First-principles data

Within DD-RSH-CAM, a B substitutional on F in calcium difluoride (CaF₂) (No. 225) (remark: this charge state isn't settled) is found to have a shortest B–F separation, defect charge +4 of 1.36 Å, a distance of the B atom from the lattice site, charge +4 of 0.65 Å, a shortest B–F separation, defect charge +2 of 1.46 Å, a distance of the B atom from the lattice site, charge +2 of 0.45 Å, a shortest B–F separation, defect charge +1 of 1.37 Å and a distance of the B atom from the lattice site, charge +1 of 0.55 Å.
Within hybrid DFT (HSE06), a B interstitial in sellaite (magnesium difluoride) is found to have a shortest B–F separation, defect charge +3 of 1.38 Å, a shortest B–F separation, defect charge +1 of 1.49 Å, a shortest B–F separation, defect charge 0 of 1.35 Å and a shortest B–F separation, defect charge -1 of 1.45 Å.